Computed values

cadmium mercury zinc sulfide (Cd<sub>3</sub>HgZn<sub>2</sub>S<sub>6</sub>) (P3m1, #156), N<sub>S</sub> defect (site 5 of 6), substituted fraction x = 1/18; r2SCAN+rVV10; substitution energy E<sub>sub</sub>: 3.93 eV
Pd<sub>2</sub>NiAu intermetallic (R-3m, #166), (10-10)-oriented surface, 4.8 Å thick; HISS; magnetic moment: 0.43 Bohr magnetons per atom
Si<sub>6</sub>C<sub>5</sub>Ge (Pm, #6), Vac<sub>Si</sub> (q = 0) defect (site 1 of 6), 24-atom supercell; hybrid DFT (HSE06) (remark: doubtful: the average over energy may be far from the value at the Fermi level itself, and can even change the other way); DOS within ~0.4 eV of E<sub>F</sub>: 0.023 states/eV per atom
As2O3 (C2), sheet, 2 layers; DFT (LDA); electron affinity χ: 2.46 eV
barium gallium silicide (Ba<sub>3</sub>Ga<sub>2</sub>Si<sub>2</sub>) (Immm, #71), Vac<sub>Si</sub> (q = 0) defect, 35-atom cell, chemical potentials of the pure elements; hybrid DFT (HSE06) (remark: doubtful: it includes the strain energy of another functional's geometry); defect formation enthalpy ΔH<sub>f</sub>: 1.95 eV
In2GaN3 (Cc), Pb substituting for Ga, 1 in 6; DFT (r2SCAN); cell length a: 10.37 Å; lattice parameter b: 5.990 Å; lattice constant c: 6.562 Å; average distance from the dopant site to its 4 nearest neighbors: 2.210 Å; per-atom volume change ΔV/V<sub>0</sub>: 3.159 %
Cu<sub>2</sub>ZnGeTe<sub>3</sub>Se (Cm, #8); DFT (r2SCAN); theoretical density: 5.850 g cm⁻³; ⟨d<sub>NN</sub>⟩: 2.480 Å; cell length a: 8.351 Å; lattice parameter b: 8.394 Å; lattice constant c: 7.199 Å; lattice angle β of the conventional cell: 125.1 °
LaHCl<sub>2</sub> (R3m, #160), Vac<sub>La</sub> (q = 0) defect, 28-atom supercell; rVV10 (remark: doubtful: differences from other cells or methods may come from unequal k-meshes, smearings or other settings); largest atomic spin magnetic moment: 0.480 Bohr magnetons
MnCu<sub>3</sub>Al<sub>6</sub> intermetallic (P3m1, #156); DFT-PBEsol; cell length a: 4.083 Å; lattice constant c: 10.03 Å
Na<sub>7</sub>Ag<sub>5</sub>Sb<sub>4</sub>O<sub>16</sub> (P2, #3); HISS; conduction-band effective mass: 0.43 m₀
CoPd intermetallic, (10-10)-oriented film, approximately 9 Å thick, {211} in cubic notation; hybrid DFT (HSE06); work function φ: 4.56 eV
RuAl<sub>12</sub> intermetallic (Im-3, #204); r2SCAN+rVV10+SOC; DOS within ~0.4 eV of E<sub>F</sub>: 0.263 states/eV per atom